Simulation summary

formula  system  functional  remark  result
corundum (Al2O3)  complex of interstitial Cu and a Ca-for-Al substitution (Cu(i)–Ca(Al)), charge 0, atom: Al with 6 O at 1.80 to 2.14 Å and 1 Cu at 2.17 Å, 2.2 Å from the defect  r2SCAN meta-GGA  -  ground-state Bader charge of Al 2.48 e; change in Al Bader charge relative to the perfect crystal -0.04 e
(0001) surface of AlN with three fluorine atoms for every four outermost aluminum atoms  surface Al atom (bonded to 3 N and F; 1.8 Å below the adsorbate-free surface's top heavy atom; one of 2 alike) beside reacted HBr (split into Br (on Al) and H (on F)), coverage 1.00 per nm²  r2SCAN on r2SCAN+rVV10 geometries  the slab has an unscreened polarization field; other products may be lower  Bader charge on Al in the ground state 2.42 e; Bader charge of Al with the core hole (hole charge included) 2.66 e; spread of initial-state Al 2p3/2 binding-energy shifts over like sites (maximum minus minimum) 0.07 eV